LaScV2O8 (I-4m2) was studied in WC (remark: doubtful: it includes the strain energy of another functional's geometry), where its ΔE_mix vs. I41/amd LaVO₄ and I41/amd ScVO₄ equals 61.17 meV atom⁻¹.
trigonal KRhSe₂ (P3̄m1) was studied in PBEsol, where its harmonic mean of the directional hole effective masses equals 1.291 m0, its shear modulus (VRH average) equals 30.96 GPa, its VRH Young's modulus equals 78.94 GPa, its C11 equals 114.9 GPa and its C12 equals 42.59 GPa.
trigonal TlCdInCl₆ (P312) was studied in r²SCAN, where its volume per atom equals 30 Å³/atom.
tetragonal Sc₃GaN₄ (I4/mmm) (under an applied pressure of 7.5 GPa) was studied in PBEsol, where its calculated electronic band gap equals 0.4 eV.
Within HSE06, tetragonal CdZnSn₂Sb₄ (I4̄) (remark: doubtful: the gap is so narrow that the bands may be inverted) is found to have a harmonic mean of the directional hole effective masses of 0.048 m0.
trigonal Zr₂TaVN₄ (P3m1) was studied in PBEsol, where its lowest zone-center optical phonon frequency (negative if imaginary) equals 80.57 cm-1, its ab-plane electron-phonon resistivity at 300 K equals 72.91 μΩ cm, its phonon resistivity ρph parallel to c at T = 300 K equals 53.81 μΩ cm, its λep equals 0.696 and its 300 K electron mean free path equals 2.856 nm.
Within r²SCAN, tetragonal NaIn₃P₂Te₂ (P4̄m2) (biaxial ε∥ = -1%, (001) plane) (remark: without LO-TO splitting) is found to have a highest Γ-point phonon frequency of 315 cm-1.
Within r²SCAN, cubic NbNi₅ (F4̄3m) (under an applied pressure of 6 GPa) is found to have a lattice constant a of 6.476 Å, a density of 9.447 g/cm3 and an avg. NN distance rNN of 2.414 Å.
Within MACE-MPA-0 (machine-learned potential), Pd4Cu (I4/mmm) is found to have a volume per atom of 15 Å³/atom.
tetragonal NaTaAs₂ (I4̄2d) was studied in PBEsol, where its volume per atom equals 29 Å³/atom.
monoclinic Zn₃Al (C2/m) was studied in SevenNet-0 (machine-learned potential), where its formation energy from the elements equals 0.0 eV per atom.
ZrTiPd (P4/nmm) was studied in EAM (force field) (remark: doubtful: it relaxed to a cell whose proportions differ from the given one's by over 8%), where its volume per atom equals 19 Å³/atom.
In experiments on CdSnO3 (R-3), the band gap is 3.07 eV (ilmenite). ilmenite CdSnO₃ (R3̄) was studied in HSE06, where its calculated electronic band gap equals 2.7 eV.
Within PBEsol, hexagonal NbB₂ is found to have a C13 of 192.9 GPa, a C33 of 470.9 GPa, a C44 of 235.5 GPa, a Poisson's ratio (Voigt–Reuss–Hill average) of 0.205, a polycrystalline longitudinal sound velocity of 9.267 km/s and a speed of sound (shear waves, polycrystal) of 5.645 km/s.
YHfRu2 (P4/mmm) was studied in PBEsol, where its average DOS within approximately ±0.4 eV of the Fermi level equals 0.492 states/eV per atom and its highest Γ-point phonon frequency of the simulation cell equals 217.7 cm-1.
Within PBEsol, Lu2TiO5 (C2/c) is found to have a lowest zone-center optical phonon frequency (negative if imaginary) of -117.4 cm-1, a mean high-frequency relative permittivity of 5.162 and a directionally averaged long-wavelength refractive index of 2.272.
Within r²SCAN+rVV10, monoclinic Ni₄ZnSb (C2/m) is found to have a formation energy from the elements of -0.1 eV per atom.
MgZnO2 (Cmmm) (at 3 GPa) was studied in r²SCAN, where its volume per atom equals 12 Å³/atom.
Within PBEsol, cubic SrGeF₆ (Fm3̄m) (remark: doubtful: two programs disagree under PBEsol; without LO-TO splitting) is found to have a highest Γ-point phonon frequency of 654 cm-1.
Within evGW@r²SCAN, orthorhombic Ti₃GeO₈ (Pmmm) is found to have a calculated electronic band gap of 3.8 eV.
tetragonal LuTaO₄ (I4₁/a) was studied in HSE06, where its calculated electronic band gap equals 6.0 eV.
Within HSE06, trigonal NaLuTe₂ (P3̄m1) is found to have a calculated electronic band gap of 2.0 eV.
Within r²SCAN+D3(BJ)-ATM, trigonal K₃NaMoWO₈ (P3m1) (uniaxial strain ∥ [112̄0]: -0.5%) is found to have a volume per atom of 17 Å³/atom.
Within SevenNet-0 (machine-learned potential), monoclinic Al₅Sb₃As₂ (Cm) is found to have a lowest zone-center optical phonon frequency (negative if imaginary) of 63.18 cm-1.
monoclinic Y₆Zn₄InGa (C2/m) was studied in r²SCAN, where its lowest zone-center optical phonon frequency (negative if imaginary) equals 70.13 cm-1.
orthorhombic Ga₂AlP₃ (C222₁) was studied in r²SCAN+D4+SOC (remark: doubtful: it includes the strain energy of another functional's geometry), where its formation energy from the elements equals -0.6 eV per atom.
GaBP2 (R3m) was studied in PBEsol (remark: without LO-TO splitting), where its highest Γ-point phonon frequency equals 722 cm-1.
Within LDA, trigonal KInW₂O₈ (P3̄m1) is found to have a mean high-frequency relative permittivity of 2.962, a directionally averaged long-wavelength refractive index of 1.721 and a Δn (ne − no) of -0.040.
cubic FeNbF₆ (Fm3̄m) (biaxial ε∥ = +0.5%, (001) plane) was studied in PET-OMat-S (machine-learned potential) (remark: without LO-TO splitting), where its highest Γ-point phonon frequency equals 618 cm-1.
Within EAM (force field), rhombohedral W₂NiAl₃ (R3̄m) (remark: doubtful: it relaxed to a cell whose proportions differ from the given one's by over 8%; without LO-TO splitting) is found to have a highest Γ-point phonon frequency of 467 cm-1.
Within MACE-MPA-0 (machine-learned potential), KLaS2 (R-3m) is found to have a highest Γ-point phonon frequency of the simulation cell of 236.5 cm-1.
Within PBEsol, Cu2Al3 (P-3m1) (remark: without LO-TO splitting) is found to have a highest Γ-point phonon frequency of 355 cm-1.